SiO2 [P3121] by diffusion Monte Carlo on cohesion (with LDA's fixed nodes, against r²SCAN+rVV10) -> change in cohesive energy on going from DFT to diffusion QMC -0.07 eV atom⁻¹